At the rVV10 level, SrCaMg8Ge6 (I4/mmm) (remark: doubtful: it includes the strain energy of another functional's geometry) shows an alloy formation enthalpy from the P4/mmm parent compounds SrMg4Ge3 and CaMg4Ge3 of 1.141 meV atom⁻¹.